Computed values

Calculations on Ge3TeSe2(10-11) (No. 156) with r2SCAN meta-GGA yield a surface energy σ of 0.32 J m⁻².
With r2SCAN meta-GGA, we obtain for aluminum niobate (No. 60) an E_ST (hole) of 0.657 eV and a position of the hole polaron level relative to the valence band edge of 1.87 eV.
Calculations on Ca4B6O13 (No. 217) with HSE06 hybrid DFT yield a volume per atom of 10.7 Å³ per atom.
With r2SCAN meta-GGA, we obtain for AgCd2InS4 (No. 121) a ΔH_f of -0.69 eV/atom.